Computed values

Q: What does r2SCAN+rVV10 give for trigonal I4Pb3Te (P-3m1)?
A: The ΔEf is -0.67 eV atom⁻¹.

Q: What does HSEsol give for monoclinic Cl3LuSc (C2/m)?
A: The calculated energy band gap is 1.30 eV.

Q: What does HSE06 give for monoclinic AuI2Tl (C2/m)?
A: The calculated energy band gap is 3.06 eV.

Q: What does r2SCAN+U give for Sr4Co2Fe2O11 (P2/m)?
A: The largest atomic magnetic moment is 3.22 Bohr magnetons, the saturation magnetisation μ_0M_s is 0.00 T and the energetic preference for ferromagnetism over the lowest-lying alternative ordering is -91 meV per magnetic atom.

Task: estimate the derived from G0W0 from HSE06 result for hexagonal lithium peroxide (Li2O2) (P-62m).
Answer: Eg(G0W0) − Eg(HSE06) 2.42 eV

Task: estimate the HSE06 result for monoclinic diboron tetrafluoride (B2F4) (P21/c).
Answer: calculated minimum direct band gap 6.79 eV

Q: What does GGA-PBE give for MgMnO2(OH)2 (Fdd2)?
A: The net magnetic moment μ is 0.00 μB per atom.

Task: estimate the r²SCAN result for orthorhombic B4NiNp (Cmmm) (remark: the magnetic order is undecided).
Answer: largest atomic magnetic moment 2.92 Bohr magnetons, saturation magnetisation μ_0M_s 0.00 T, absolute DOS spin polarization at EF 0.0 % and energetic preference for ferromagnetism over the lowest-lying alternative ordering -1 meV per magnetic atom

Task: estimate the r²SCAN result for tetragonal Ba2EuO6Ta (I4/m).
Answer: crystal density 7.56 g/cm^3, signed distance to the hull of all other phases (positive above) -57 meV atom⁻¹ and cohesive energy Ec 6.39 eV atom⁻¹

Task: estimate the r2SCAN+U+V (U and V by linear response) result for Fe2(SO4)3 (R-3) (element: Fe).
Answer: highest r2SCAN+U+V on-site magnetic moment 4.13 Bohr magnetons

Q: What does r2SCAN+U give for pyrochlore Mn2O7Tm2?
A: The ΔEf is -2.97 eV atom⁻¹.

Task: estimate the r²SCAN result for CsMnAu4 (P-6m2).
Answer: largest atomic magnetic moment 4.18 Bohr magnetons, saturation magnetisation μ_0M_s 0.35 T, absolute DOS spin polarization at EF 14 % and energetic preference for ferromagnetism over the lowest-lying alternative ordering 58 meV per magnetic atom